- RuO2 (space group P42/mnm), C trapped at a vacancy of Ru: DFT (r2SCAN) (remark: not checked against measurements; run without spin, though r2SCAN would give the crystal moments) common logarithm of the vacancy content per matrix atom that puts half of the C in C–vacancy complexes at 100 °C -57.5, common logarithm of the vacancy content per matrix atom that puts half of the C in C–vacancy complexes at 400 °C -32.1, common logarithm of the vacancy content per matrix atom that puts half of the C in C–vacancy complexes at 800 °C -20.3